DFT results

- rhombohedral AgRu [R3̄m]: PET-OMat-S (machine-learned potential) formation energy 0.55 eV per atom
- Ti2CuAl2 [R3m]: SevenNet-0 (machine-learned potential) formation energy -0.12 eV per atom